DFT results

With rigid-ion Morse (force field), we obtain for Mg2ZnO3 in I4/mmm (-1.2% axial strain in the [110] direction) a ΔE vs. the undeformed cell of 1.082 meV per atom and an applied uniaxial stress (σ > 0 for tension) of -3.150 GPa.